RPBE predicts that monoclinic In2ScAlN4 (Cm, no. 8) (remark: doubtful) has a hole mass (harmonic mean over directions) of 0.495 m_e. PBEsol predicts that orthorhombic InAl5Sb6 (C222, no. 21) (uniaxial ε_[100] = +3.6%, ε⊥ = 0) has a uniaxial stress, positive in tension of 2.668 GPa. PBEsol gives alpha-hafnium (under biaxial strain of -1.5% in the (10-10) plane) a lowest optical phonon at the zone centre (negative if imaginary) of 79.11 cm⁻¹. PBE gives ScGaAl2N4 (P3m1) a lowest optical phonon at the zone centre (negative if imaginary) of 97.17 cm⁻¹, a mean electronic relative permittivity of 5.617, a long-wavelength refractive index (mean over directions) of 2.370 and a birefringence (extraordinary less ordinary index) of -0.009. PBEsol gives tetragonal Sr2TiSnO6 (P4/mmm, no. 123) (sheared by +2.25% between the [001] and [100] axes) a calculated smallest direct gap of 3.037 eV. MACE-MPA-0 (machine-learned potential) predicts that trigonal MnZnO2 (P3m1, no. 156) (ε_[1-100] = -0.8%, uniaxial) (remark: not the ground state) has a volume of 13 Å³ per atom. MACE-MPA-0 (machine-learned potential) predicts that rhombohedral InGaAl2O6 (R3, no. 146) has a lowest optical phonon at the zone centre (negative if imaginary) of 159.8 cm⁻¹. PBE+D3(BJ) gives tetragonal CuBiO2 (P4mm, no. 99) a volume of 14 Å³ per atom.